At the r²SCAN level, Sc2SiC in No. 15 shows an average atomic basin volume of scandium from Bader analysis of 10.8 Å^3, an average atomic basin volume of silicon from Bader analysis of 27.4 Å^3 and an average atomic basin volume of carbon from Bader analysis of 17.5 Å^3.

At the r²SCAN level, La4Ag3In in No. 166 shows an average atomic basin volume of lanthanum from Bader analysis of 25.4 Å^3, an average atomic basin volume of silver from Bader analysis of 30.9 Å^3 and an average atomic basin volume of indium from Bader analysis of 34.7 Å^3.